{"formula": "L12 Ni3Sn", "sg": "No. 221", "experiment": "Ni3Sn (P63/mmc): formation enthalpy -97.3 kJ/mol (298 K)", "xc": "DFT (PBEsol)", "ΔE_f [eV atom⁻¹]": -0.22}